Calculated properties

Ag₂S (Cmcm), (100) facet, 9.3 Å thick film; DFT (PBEsol); conduction band minimum below the vacuum level: 4.24 eV [experiment: Ag2S (P21/c): electron affinity = 3.66 eV]
Ga₆Se₅S, nanosheet; DFT (PBEsol) (remark: doubtful); conduction band minimum below the vacuum level: 3.80 eV